DFT results

MgCaSi2P4(100) [I-4], 12.6 Å film; DFT-PBEsol; CBM depth below vacuum 4.4 eV
HfCu2S3(100) [P2_1/m], 6.0 Å film; DFT-HSE06; CBM depth below vacuum 3.8 eV
ZnBe3O4(100) [I-42m], 8.0 Å film; r2SCAN+D3(BJ)-ATM; CBM depth below vacuum 6.1 eV
AlAuS2(010) [P2/c], 14.1 Å film; DFT-r2SCAN; CBM depth below vacuum 3.7 eV
PbMgS2(100) [C2/m], 14.0 Å film; DFT-HSE06; CBM depth below vacuum 2.8 eV
Ru3Ti2Sb2(11-20) [R3m], 10.9 Å film; DFT-HSE06; CBM depth below vacuum 3.9 eV
AuSrP(110) [P2_13], 9.3 Å film; HLE16; CBM depth below vacuum 2.0 eV
Ge3S2I2 [C2/m], 2D form, 1 layer; rVV10; CBM depth below vacuum 4.2 eV
AlSiO3, film with its surfaces parallel to the (10-10) planes, about 8 Å thick (on the ordered crystal's own axes), with S for the outermost O; DFT-r2SCAN; CBM depth below vacuum 2.5 eV
CoAs2O6(10-11) [P-31m], 12.1 Å film; DFT-r2SCAN (remark: not the ground state); CBM depth below vacuum 5.1 eV
RaAgPoF [P4/nmm], (101) surface, 8.4 Å film; SCAN+rVV10; CBM depth below vacuum 2.1 eV
Cu2MgCaP2(11-20) [P-3m1], 3.9 Å film; DFT-r2SCAN; CBM depth below vacuum 3.5 eV
CuScSSe(110) [C2/m], 10.7 Å film; HSEsol; CBM depth below vacuum 3.9 eV
NiSnO3 (nickel stannate) [R-3], (10-11)-oriented surface, 8.6 Å film; DFT-PBEsol; CBM depth below vacuum 5.7 eV
AgLaCaTe3(110) [P2_1/m], 7.7 Å film; HLE16; CBM depth below vacuum 5.2 eV
MgGaAs [C2], (100) surface, 11.1 Å film; HSE12s; CBM depth below vacuum 4.1 eV